Simulation summary

Formula  Space group  Theory  Magnetic moment per atom [μ_B/atom]
ZrSc  Pmma  r2SCAN+rVV10  0.0
Zr2Sc2OSe6  C2/m  r2SCAN+rVV10  0.0
BeYCsTe3  Cmcm  r2SCAN  0.0
Ca3Sb5AsO18  P321  r2SCAN  0.0